Calculated properties

When tetragonal W2Ru5GaB2 (P4/mbm) is calculated with r2SCAN, the Drude plasma frequency is 3.31 eV, the Fermi velocity vF (rms) is 4.76 ×10⁵ m/s, the ρλ is 23.1 ×10⁻¹⁶ Ω m², the lowest plasma frequency ωp is 1.23 eV, the maximum plasma energy ħω_p is 5.46 eV and the product of bulk resistivity and mean free path (ρ0λ) along the optimal axis is 8.99 ×10⁻¹⁶ Ω m².

We ran r2SCAN on VWAl (Cmcm) and found that its Drude plasma frequency is 4.26 eV, its Fermi velocity vF (rms) is 5.24 ×10⁵ m/s, its ρλ is 14.9 ×10⁻¹⁶ Ω m², its lowest plasma frequency ωp is 3.81 eV, its maximum plasma energy ħω_p is 4.57 eV and its product of bulk resistivity and mean free path (ρ0λ) along the optimal axis is 12.8 ×10⁻¹⁶ Ω m².

We ran r2SCAN on MoCoP (Pnma) and found that its Drude plasma frequency is 2.26 eV, its Fermi velocity vF (rms) is 2.57 ×10⁵ m/s, its ρλ is 26.2 ×10⁻¹⁶ Ω m², its lowest plasma frequency ωp is 1.54 eV, its maximum plasma energy ħω_p is 2.71 eV and its product of bulk resistivity and mean free path (ρ0λ) along the optimal axis is 17.7 ×10⁻¹⁶ Ω m².

When VCr3Al2 (P4mm) is calculated with r2SCAN, the Drude plasma frequency is 3.10 eV, the Fermi velocity vF (rms) is 3.32 ×10⁵ m/s, the ρλ is 18.2 ×10⁻¹⁶ Ω m², the lowest plasma frequency ωp is 1.44 eV, the maximum plasma energy ħω_p is 3.66 eV and the product of bulk resistivity and mean free path (ρ0λ) along the optimal axis is 13.1 ×10⁻¹⁶ Ω m².

When monoclinic VNi2Pd6 (C2/m) is calculated with r2SCAN, the Drude plasma frequency is 3.61 eV, the Fermi velocity vF (rms) is 2.75 ×10⁵ m/s, the ρλ is 13.1 ×10⁻¹⁶ Ω m², the lowest plasma frequency ωp is 3.35 eV, the maximum plasma energy ħω_p is 4.00 eV and the product of bulk resistivity and mean free path (ρ0λ) along the optimal axis is 11.4 ×10⁻¹⁶ Ω m².

We ran r2SCAN on B2 RuGa and found that its Drude plasma frequency is 7.65 eV, its Fermi velocity vF (rms) is 5.87 ×10⁵ m/s and its ρλ is 5.83 ×10⁻¹⁶ Ω m².

When rhombohedral NiBr3 (R-3) is calculated with r2SCAN+U+rVV10, the Drude plasma frequency is 1.51 eV, the Fermi velocity vF (rms) is 1.53 ×10⁵ m/s, the ρλ is 36.2 ×10⁻¹⁶ Ω m², the lowest plasma frequency ωp is 0.67 eV, the maximum plasma energy ħω_p is 1.79 eV and the product of bulk resistivity and mean free path (ρ0λ) along the optimal axis is 26.7 ×10⁻¹⁶ Ω m².

When tetragonal La2Rh4AuSb3 (P-4m2) is calculated with r2SCAN, the Drude plasma frequency is 3.08 eV, the Fermi velocity vF (rms) is 4.26 ×10⁵ m/s, the ρλ is 24.0 ×10⁻¹⁶ Ω m², the lowest plasma frequency ωp is 2.15 eV, the maximum plasma energy ħω_p is 3.45 eV and the product of bulk resistivity and mean free path (ρ0λ) along the optimal axis is 18.6 ×10⁻¹⁶ Ω m².

We ran r2SCAN on orthorhombic ScCoSi2 (Immm) and found that its Drude plasma frequency is 2.99 eV, its Fermi velocity vF (rms) is 3.73 ×10⁵ m/s, its ρλ is 22.0 ×10⁻¹⁶ Ω m², its lowest plasma frequency ωp is 1.81 eV, its maximum plasma energy ħω_p is 4.44 eV and its product of bulk resistivity and mean free path (ρ0λ) along the optimal axis is 10.6 ×10⁻¹⁶ Ω m².

When orthorhombic MgAg3Sn (Cmcm) is calculated with r2SCAN, the Drude plasma frequency is 6.08 eV, the Fermi velocity vF (rms) is 10.0 ×10⁵ m/s, the ρλ is 14.2 ×10⁻¹⁶ Ω m², the lowest plasma frequency ωp is 5.70 eV, the maximum plasma energy ħω_p is 6.27 eV and the product of bulk resistivity and mean free path (ρ0λ) along the optimal axis is 13.3 ×10⁻¹⁶ Ω m².

We ran r2SCAN on orthorhombic BiReO4 (Cmcm) and found that its Drude plasma frequency is 3.70 eV, its Fermi velocity vF (rms) is 6.55 ×10⁵ m/s, its ρλ is 23.8 ×10⁻¹⁶ Ω m², its lowest plasma frequency ωp is 0.66 eV, its maximum plasma energy ħω_p is 4.96 eV and its product of bulk resistivity and mean free path (ρ0λ) along the optimal axis is 13.8 ×10⁻¹⁶ Ω m².

We ran r2SCAN on orthorhombic Sc4PtGa3 (Pmm2) and found that its Drude plasma frequency is 3.06 eV, its Fermi velocity vF (rms) is 3.47 ×10⁵ m/s, its ρλ is 20.0 ×10⁻¹⁶ Ω m², its lowest plasma frequency ωp is 1.62 eV, its maximum plasma energy ħω_p is 4.56 eV and its product of bulk resistivity and mean free path (ρ0λ) along the optimal axis is 9.85 ×10⁻¹⁶ Ω m².

When orthorhombic Y4SiSe3 (Cmmm) is calculated with r2SCAN, the Drude plasma frequency is 4.04 eV, the Fermi velocity vF (rms) is 6.62 ×10⁵ m/s, the ρλ is 21.1 ×10⁻¹⁶ Ω m², the lowest plasma frequency ωp is 3.93 eV, the maximum plasma energy ħω_p is 4.13 eV and the product of bulk resistivity and mean free path (ρ0λ) along the optimal axis is 20.6 ×10⁻¹⁶ Ω m².

We ran r2SCAN on tetragonal SrAu2Zn6 (P4/mmm) and found that its Drude plasma frequency is 6.93 eV, its Fermi velocity vF (rms) is 11.1 ×10⁵ m/s, its ρλ is 11.9 ×10⁻¹⁶ Ω m², its lowest plasma frequency ωp is 5.33 eV, its maximum plasma energy ħω_p is 7.60 eV and its product of bulk resistivity and mean free path (ρ0λ) along the optimal axis is 9.80 ×10⁻¹⁶ Ω m².

When Co2Ni3Pt3 (Immm) is calculated with r2SCAN, the Drude plasma frequency is 5.47 eV, the Fermi velocity vF (rms) is 4.12 ×10⁵ m/s, the ρλ is 8.30 ×10⁻¹⁶ Ω m², the lowest plasma frequency ωp is 5.08 eV, the maximum plasma energy ħω_p is 5.79 eV and the product of bulk resistivity and mean free path (ρ0λ) along the optimal axis is 7.49 ×10⁻¹⁶ Ω m².

When hexagonal CoNi3 (P63/mmc) is calculated with r2SCAN, the Drude plasma frequency is 6.45 eV, the Fermi velocity vF (rms) is 3.62 ×10⁵ m/s, the ρλ is 6.79 ×10⁻¹⁶ Ω m², the lowest plasma frequency ωp is 5.96 eV, the maximum plasma energy ħω_p is 6.69 eV and the product of bulk resistivity and mean free path (ρ0λ) along the optimal axis is 6.51 ×10⁻¹⁶ Ω m².

When monoclinic Sr13Al6Si8O (C2/m) is calculated with r2SCAN, the Drude plasma frequency is 1.54 eV, the Fermi velocity vF (rms) is 3.23 ×10⁵ m/s, the ρλ is 74.0 ×10⁻¹⁶ Ω m², the lowest plasma frequency ωp is 0.33 eV, the maximum plasma energy ħω_p is 2.47 eV and the product of bulk resistivity and mean free path (ρ0λ) along the optimal axis is 30.8 ×10⁻¹⁶ Ω m².

When tetragonal LaRuPtGe2 (P4/nmm) is calculated with r2SCAN, the Drude plasma frequency is 3.69 eV, the Fermi velocity vF (rms) is 4.78 ×10⁵ m/s, the ρλ is 18.8 ×10⁻¹⁶ Ω m², the lowest plasma frequency ωp is 2.65 eV, the maximum plasma energy ħω_p is 4.11 eV and the product of bulk resistivity and mean free path (ρ0λ) along the optimal axis is 15.5 ×10⁻¹⁶ Ω m².

We ran r2SCAN on rhombohedral SrCa2Ga2Al2 (R-3m) and found that its Drude plasma frequency is 3.11 eV, its Fermi velocity vF (rms) is 4.53 ×10⁵ m/s, its ρλ is 24.2 ×10⁻¹⁶ Ω m², its lowest plasma frequency ωp is 2.46 eV, its maximum plasma energy ħω_p is 3.38 eV and its product of bulk resistivity and mean free path (ρ0λ) along the optimal axis is 20.5 ×10⁻¹⁶ Ω m².

We ran r2SCAN on rhombohedral MnSc3S6 (R3) and found that its Drude plasma frequency is 1.19 eV, its Fermi velocity vF (rms) is 1.66 ×10⁵ m/s, its ρλ is 59.6 ×10⁻¹⁶ Ω m², its lowest plasma frequency ωp is 1.10 eV, its maximum plasma energy ħω_p is 1.37 eV and its product of bulk resistivity and mean free path (ρ0λ) along the optimal axis is 46.1 ×10⁻¹⁶ Ω m².

We ran r2SCAN on Sr4Zn6F19 (I23) and found that its Drude plasma frequency is 2.02 eV, its Fermi velocity vF (rms) is 5.55 ×10⁵ m/s and its ρλ is 66.5 ×10⁻¹⁶ Ω m².

When tetragonal Pd4CuAgAu2 (P4/mmm) is calculated with r2SCAN, the Drude plasma frequency is 5.63 eV, the Fermi velocity vF (rms) is 6.37 ×10⁵ m/s, the ρλ is 11.0 ×10⁻¹⁶ Ω m², the lowest plasma frequency ωp is 5.55 eV, the maximum plasma energy ħω_p is 5.78 eV and the product of bulk resistivity and mean free path (ρ0λ) along the optimal axis is 10.7 ×10⁻¹⁶ Ω m².

We ran r2SCAN on orthorhombic HfTa2Mo (Immm) and found that its Drude plasma frequency is 5.67 eV, its Fermi velocity vF (rms) is 4.91 ×10⁵ m/s, its ρλ is 7.79 ×10⁻¹⁶ Ω m², its lowest plasma frequency ωp is 4.78 eV, its maximum plasma energy ħω_p is 6.80 eV and its product of bulk resistivity and mean free path (ρ0λ) along the optimal axis is 5.28 ×10⁻¹⁶ Ω m².

When tetragonal NiPdPtAl (I-4m2) is calculated with r2SCAN, the Drude plasma frequency is 5.03 eV, the Fermi velocity vF (rms) is 5.00 ×10⁵ m/s, the ρλ is 12.3 ×10⁻¹⁶ Ω m², the lowest plasma frequency ωp is 4.46 eV, the maximum plasma energy ħω_p is 5.28 eV and the product of bulk resistivity and mean free path (ρ0λ) along the optimal axis is 11.3 ×10⁻¹⁶ Ω m².

We ran r2SCAN on MoPt2Ge2Si (Pmc21) and found that its Drude plasma frequency is 3.46 eV, its Fermi velocity vF (rms) is 5.95 ×10⁵ m/s, its ρλ is 25.5 ×10⁻¹⁶ Ω m², its lowest plasma frequency ωp is 2.38 eV, its maximum plasma energy ħω_p is 4.07 eV and its product of bulk resistivity and mean free path (ρ0λ) along the optimal axis is 19.5 ×10⁻¹⁶ Ω m².

When BaIn11Sn (C2/m) is calculated with r2SCAN, the Drude plasma frequency is 5.54 eV, the Fermi velocity vF (rms) is 8.29 ×10⁵ m/s, the ρλ is 14.3 ×10⁻¹⁶ Ω m², the lowest plasma frequency ωp is 5.40 eV, the maximum plasma energy ħω_p is 5.73 eV and the product of bulk resistivity and mean free path (ρ0λ) along the optimal axis is 13.0 ×10⁻¹⁶ Ω m².

When orthorhombic Ba3In3Sn8 (Immm) is calculated with r2SCAN, the Drude plasma frequency is 3.77 eV, the Fermi velocity vF (rms) is 6.71 ×10⁵ m/s, the ρλ is 25.4 ×10⁻¹⁶ Ω m², the lowest plasma frequency ωp is 2.92 eV, the maximum plasma energy ħω_p is 4.41 eV and the product of bulk resistivity and mean free path (ρ0λ) along the optimal axis is 19.4 ×10⁻¹⁶ Ω m².

When tetragonal Ba2AuIn3Sn4 (P-4m2) is calculated with r2SCAN, the Drude plasma frequency is 4.45 eV, the Fermi velocity vF (rms) is 8.24 ×10⁵ m/s, the ρλ is 23.0 ×10⁻¹⁶ Ω m², the lowest plasma frequency ωp is 1.48 eV, the maximum plasma energy ħω_p is 5.35 eV and the product of bulk resistivity and mean free path (ρ0λ) along the optimal axis is 16.4 ×10⁻¹⁶ Ω m².

When Ti5Os2 (R-3m) is calculated with r2SCAN, the Drude plasma frequency is 3.39 eV, the Fermi velocity vF (rms) is 3.15 ×10⁵ m/s, the ρλ is 14.7 ×10⁻¹⁶ Ω m², the lowest plasma frequency ωp is 2.86 eV, the maximum plasma energy ħω_p is 3.62 eV and the product of bulk resistivity and mean free path (ρ0λ) along the optimal axis is 12.7 ×10⁻¹⁶ Ω m².

We ran r2SCAN+rVV10 on monoclinic Ba2Al2Bi3 (C2/m) and found that its Drude plasma frequency is 1.48 eV, its Fermi velocity vF (rms) is 3.61 ×10⁵ m/s, its ρλ is 93.2 ×10⁻¹⁶ Ω m², its lowest plasma frequency ωp is 0.74 eV, its maximum plasma energy ħω_p is 2.19 eV and its product of bulk resistivity and mean free path (ρ0λ) along the optimal axis is 49.7 ×10⁻¹⁶ Ω m².

When V4Cr2Ga3C3 (C2/c) is calculated with r2SCAN, the Drude plasma frequency is 1.41 eV, the Fermi velocity vF (rms) is 1.37 ×10⁵ m/s, the ρλ is 39.1 ×10⁻¹⁶ Ω m², the lowest plasma frequency ωp is 1.02 eV, the maximum plasma energy ħω_p is 1.59 eV and the product of bulk resistivity and mean free path (ρ0λ) along the optimal axis is 32.5 ×10⁻¹⁶ Ω m².

We ran r2SCAN on monoclinic NiIn3Sn (C2/m) and found that its Drude plasma frequency is 5.68 eV, its Fermi velocity vF (rms) is 7.96 ×10⁵ m/s, its ρλ is 12.8 ×10⁻¹⁶ Ω m², its lowest plasma frequency ωp is 5.48 eV, its maximum plasma energy ħω_p is 5.89 eV and its product of bulk resistivity and mean free path (ρ0λ) along the optimal axis is 12.1 ×10⁻¹⁶ Ω m².